Simulation summary

Compound & Symmetry & Method & Net moment [μB per atom] \\
\hline
TlMn$_{4}$Ni$_{3}$O$_{12}$ & Im-3 & PBE+U & 0.95 \\